Simulation summary

crystal & theory & remark & reaction enthalpy at 298 K [kJ/mol] \\
\hline
gas-phase oxidative addition CuCp + SiH2Cl2 → Cu(SiH2Cl)CpCl & r2SCAN-D4//ωB97X-D3(BJ) & the same calculation in ωB97M-V missed its lab check on transition metals' reaction enthalpies; a species has a lower, rearranged form; the bond is only partly broken in the product & -103.0 \\